First-principles data

Within LAK on r²SCAN geometries, an O atom (bonded to 3 In; 3.15 Å from the defect) at an O vacancy holding two H (charge +2; as one H on metal and a hydroxyl; the missing O was bonded to 1 In and 2 Ga; nearest metals Ga at 2.0 Å, Ga at 2.1 Å, In at 2.4 Å, In at 3.0 Å and Ga at 3.7 Å) in amorphous ternary oxide containing indium and gallium in a mole ratio of 2 to 1 (remark: such values missed their lab check; a learned potential made the glass) is found to have a quadrupole coupling C_Q of ¹⁷O of 5.14 MHz.

the aqueous cleavage of the Ge-Si bond of Ge(SiH3)(OH)F-SiH3 (a cluster model of SiGe) by HF2⁻ (3 further explicit waters, etchant at 1 mol/L, an alternative to the lowest path found, associative path) was studied in ωB97M-V/SMD//B3LYP-D4 (remark: this method missed its lab check; rough, as a constrained structure stands in for a saddle; ωB97M-V's barriers for Ge and SiGe are far above those from measured etch rates), where its Gibbs energy barrier at 25 °C (largest rise from the reactants or any minimum reached first) equals 143.7 kJ/mol.

An H atom (neighbours Ga at 1.64 Å (which has 3 O), Zn at 1.73 Å (3 O); nearest O at 2.53 and 2.78 Å) at an O vacancy holding two H (charge +2; as one H on metal and a hydroxyl; the missing O was bonded to 1 Ga and 3 Zn; nearest metals Ga at 1.7 Å, Zn at 2.1 Å, Zn at 2.1 Å, Zn at 2.3 Å and Zn at 3.4 Å) in amorphous ternary oxide containing gallium and zinc in a mole ratio of 1 to 5 was studied in LAK on r²SCAN geometries (remark: such values missed their lab check, which had only other elements; a learned potential made the glass), where its quadrupole coupling C_Q of ²H equals 0.067 MHz and its field-gradient asymmetry η equals 0.47.

Within HSE06 hybrid DFT, C interstitial near the nitrided SiO2/4H-SiC interface on the polar faces (0.4 Å into the 4H-SiC from interface 1, the Si face, (0001), of 4H-SiC against nitrided SiO2, bonded to 4 Si at charge +2, bonded to 4 Si at charge -2) (remark: one site in one model; the defect moves or rebonds away from this site; this method missed its lab check; includes rebonding) is found to have a vertical level above valence band of 4H-SiC (charge 0 to -1) of 2.96 eV, a relaxation energy after the vertical transition (charge 0 to -1) of 0.80 eV, a vertical level above valence band of 4H-SiC (charge -1 to 0) of 1.58 eV, a relaxation energy after the vertical transition (charge -1 to 0) of 0.58 eV and a mass-weighted displacement ΔQ between the charge states (0/-1) of 1.8 amu^½ Å.

Within HISS, a vacancy on the Si sublattice paired with S at the C position (VSi–SC) in 4H-carborundum (on the hexagonal site of C and the quasi-cubic site of Si, net spin 1 μB at charge -1 and 0 μB at charge -2) is found to have a mass-weighted displacement ΔQ between the charge states (-1/-2) of 0.82 amu^½ Å and a largest displacement of an atom between the charge states (-1/-2) of 0.08 Å.

Within r²SCAN ΔSCF, a H interstitial paired with Li at the Mg position (H_i–Li_Mg) in B1 magnesium monoxide (charge 0, atom: Li with 1 H at 1.74 Å and 5 O at 1.85 to 2.31 Å, part of the defect) (remark: such values missed their lab check, which had only other elements) is found to have a core-level Li 1s binding-energy shift (relative to Li on Mg's site at charge -1) of 0.56 eV, an initial-state part of the Li 1s shift (relative to Li on Mg's site at charge -1) of 0.75 eV and a final-state (screening) part of the Li 1s shift (relative to Li on Mg's site at charge -1) of -0.19 eV.

A surface W atom (bonded to 10 W, and to O of the adsorbate; 0.1 Å above the adsorbate-free surface's top heavy atom) beside intact adsorbed H2O on bare (110)-oriented tungsten surface (coverage 0.88 per nm²) was studied in PBEsol ΔSCF on r²SCAN+rVV10 geometries (remark: its lab check passed, but had no case like this), where its core-level W 4f7/2 binding energy (from the Fermi level, calibrated to one measured line) equals 31.40 eV and its core-level W 4f7/2 binding-energy shift (relative to the substrate's own line) equals 0.01 eV.

A Ga atom (neighbours O at 1.81, 1.85, 1.85 and 1.94 Å; nearest metal In at 3.05 Å; 2.7 Å from the defect) at interstitial H (charge +1; as a hydroxyl; nearest metals Ga at 2.5 Å, In at 2.6 Å, Ga at 2.7 Å, In at 2.9 Å and Ga at 2.9 Å) in amorphous 2:3:1 indium-gallium-zinc oxide was studied in HSE06 ΔSCF on r²SCAN geometries (remark: not checked against measurements; a learned potential made the glass; without the cell's charged background, about 0.2 eV higher per unit of positive charge), where its core-level Ga 2p binding-energy shift (relative to its element's mean in the defect-free film) equals 0.13 eV.

Within LAK on r²SCAN geometries, an O atom (bonded to 3 Ga; 2.88 Å from the defect) (the higher in coupling of 2 such) at an O vacancy holding two H (charge 0; as two H on metals; the missing O was bonded to 3 Ga; nearest metals Ga at 1.9 Å, Ga at 1.9 Å, Ga at 2.1 Å, Ga at 3.1 Å and Ga at 3.6 Å) in amorphous In-Ga oxide (In:Ga = 1:5) (remark: such values missed their lab check; a learned potential made the glass) is found to have a quadrupole coupling C_Q of ¹⁷O of 5.75 MHz.

a Ga vacancy near the HfO2/GaN(0001) interface (6.1 Å into the GaN from interface 1, the Ga face, (0001), of GaN against HfO2, at a site bonded to 4 N, Fermi level at the VBM of GaN, against α-Ga) was studied in r2SCAN meta-GGA (remark: one site in one model; not converged with the cell's size; not checked against measurements), where its formation energy (charge -3) equals 10.88 eV.

Within HSE06 hybrid DFT, P at the N position paired with Mn at the Ga position (PN–MnGa) in alpha-gallium mononitride (charge +2, spin 1, about C3v symmetry, nucleus: N with 1 Mn at 1.80 Å and 3 Ga at 2.02 to 2.04 Å, 1.8 Å from the atom with the most spin, mean of 3 alike) is found to have a principal ¹⁴N hyperfine value (smallest in size) of 0.81 MHz, a principal ¹⁴N hyperfine value (middle in size) of -4.04 MHz, a principal ¹⁴N hyperfine value (largest in size) of -9.31 MHz and a core-polarization part of the isotropic ¹⁴N hyperfine coupling of 2.74 MHz.

Within PBEsol on HSE06 geometries, a Si-on-N antisite defect paired with Mg at the Si position (SiN–MgSi) in β-trisilicon tetranitride (charge 0, spin 1/2, on the N site with 3 Si at a mean 1.73 Å, about Cs symmetry) is found to have a net spin on all the Mg atoms of 0.13 electrons, a net spin on all the N atoms of 0.30 electrons and a net spin on all the Si atoms of 0.57 electrons.

Within HISS, Te at the O position (TeO) in bixbyite indium sesquioxide (net spin 1 μB at charge +3 and 0 μB at charge +2, in a metastable form at charge +2) (remark: it has rearranged away from the named sites; one charge is never the lowest (negative U); the host also self-traps holes; from an extrapolated curve; such barriers missed their lab check, and real ones can be far lower) is found to have a classical capture barrier from the configuration-coordinate curves (hole capture at charge +2) of 0.28 eV.

Within r²SCAN+rVV10, a loss peak (mostly the antisymmetric B-O stretch of OH bonded to B) in the infrared difference spectrum (after less before, reacting groups only, field normal to the surface, 20 cm-1 line width) of the step B-O-H* + HfCl4 → B-O-HfCl3* + HCl (earlier: BCl3 binds at O-H and loses Cl as HCl, then H2O replaces the grafted group's Cl with OH, releasing HCl (twice)) on α-cristobalite SiO2(101) surface with 4.9 single silanol groups per nm² (1.6 nm² cell) (remark: not checked against measurements; the product may have lower forms) is found to have an infrared intensity lost (per cell, as that of one line of the same height) of 9.9 km/mol.

Within r2SCAN meta-GGA, a zirconium boride(10-11) slab in P6/mmm (AlB2-type structure, 17.4 Å slab, relaxed in the 1×1 cell, cut between atomic planes 1.45 Å apart, with B outermost on both sides, for the B atom 2.00 Å below the outermost atom) is found to have an outward displacement from the bulk site of 0.03 Å, a lateral displacement from the bulk site of 0.01 Å, a Bader charge of -0.83 e and a shortest B-B distance of 1.829 Å.

Within BEEF-vdW on rev-vdW-DF2 geometries, an ordered monolayer of the thiol C6H6S (R-SH → RS* + H*, R = phenyl, H* on a surface anion) on bare (010) facet of the β polymorph of Ga2O3 (1.46 molecules per nm², 1 per cell) (remark: this kind of calculation missed its lab check; such changes were mostly too negative) is found to have a change in work function on coating (the step in the vacuum level, with no band bending) of -1.09 eV.

single Cs atom on suspended single-layer GaSe with one V_Se in the top face (where it lands from above) was studied in r²SCAN+rVV10 (remark: this method missed its lab check), where its height above the sheet's mid-plane equals 4.62 Å.

the reaction AlH3(N(CH3)3)* → AlH2(N(CH3)3)* + H* on Ir(111) precovered with 2.5 Me-amd per nm² (1.61 nm² cell, Me-amd: N,N'-dimethylacetamidinate) was studied in rev-vdW-DF2, where its Al-H distance in the transition state (breaking bond) equals 2.59 Å, its magnitude of the transition state's imaginary frequency (rigid slab) equals 333 cm-1, its net Bader charge on the adsorbate in the transition state equals 1.32 e and its zero-point correction to the forward barrier equals -0.07 eV.

Within r²SCAN ΔSCF on HSE06 geometries, an O atom (bonded to 2 Si at 1.61 to 1.65 Å with an angle of 134°; 3.4 Å from the defect's centre; 1.3 Å into the amorphous SiO2 from the interface) at a Ge dangling bond (backed by two Si and one Ge) (charge -1; 0.7 Å into the Si0.5Ge0.5 from the interface) in a stack of SiO2 on unstrained Si0.5Ge0.5(001) (remark: atoms' shifts narrowly missed their lab check; one small model of the interface; the alloy is an ordered stand-in) is found to have a core-level O 1s binding-energy shift (relative to the same atom without the defect) of -0.74 eV.

Within r²SCAN+rVV10, P21/c ZrO2 with 6.25% of the cations replaced by Sr and 12.5% by Nb (stress-free, one quasi-random Zr26Nb4Sr2O64 cell) (remark: not checked against measurements) is found to have a Hill bulk modulus of 160 GPa and a Hill shear modulus of 88 GPa.

Within HSE06 ΔSCF on r²SCAN geometries, the O atom (of those within 4 Å) whose 1s level changes most at an O vacancy (charge 0) in amorphous ternary oxide containing gallium and zinc in a mole ratio of 5 to 1 (remark: not checked against measurements; a learned potential made the glass; some sites include a lasting rearrangement of the glass) is found to have a core-level O 1s binding-energy shift (relative to its element's mean in the defect-free film, mean over 32 sites) of -0.40 eV, a core-level O 1s binding-energy shift (relative to its element's mean in the defect-free film, lowest of 32 sites) of -1.43 eV, a core-level O 1s binding-energy shift (relative to its element's mean in the defect-free film, highest of 32 sites) of 0.47 eV, a scatter (1σ) of the core-level O 1s binding-energy shift (over 32 sites) of 0.55 eV, a core-level O 1s binding-energy shift (relative to its element's mean in the defect-free film, mean over the 3 sites where it's bonded to 2 Ga) of -1.02 eV and a core-level O 1s binding-energy shift (relative to its element's mean in the defect-free film, mean over the 14 sites where it's bonded to 2 Ga and 1 Zn) of -0.30 eV.

A Cl atom (in Cl4Ta; bonded to Ta, and to Cu of the surface; one of 3 alike) of the adsorbed product of the step TaCl5 → TaCl4* + Cl* on bare (111)-oriented copper surface (coverage 1.14 per nm²) was studied in RPBE ΔSCF on r²SCAN+rVV10 geometries (remark: its lab check passed, but had no case like this; the product may have lower forms), where its core-level Cl 2p3/2 binding energy (from the Fermi level, calibrated to one measured line) equals 198.68 eV.

The ligand transfer O* + MoF6 → O-MoF5* + F*, which hands F to a top Ti atom (originally bonded to 5 O) on pristine anatase TiO2(101) (1.55 nm² cell) was studied in rev-vdW-DF2//r²SCAN+rVV10 (remark: not checked against measurements), where its adsorption energy before reaction (negative if bound) equals -0.39 eV and its reaction energy (from the separated reactants to the product) equals -1.69 eV.

Ir on Al's site in wurtzite AlN in P63mc (net spin 1 μB at charge +1 and 2 μB at charge 0) was studied in DD-r²SCAN (remark: such values missed their lab check), where its relaxation energy (charge +1, from the geometry of charge 0) equals 0.73 eV, its Huang Rhys factor (charge +1, from the geometry of charge 0) equals 13, its effective phonon energy (charge +1, along the +1/0 configuration coordinate) equals 48 meV, its relaxation energy (charge 0, from the geometry of charge +1) equals 0.76 eV, its Huang Rhys factor (charge 0, from the geometry of charge +1) equals 13 and its effective phonon energy (charge 0, along the +1/0 configuration coordinate) equals 48 meV.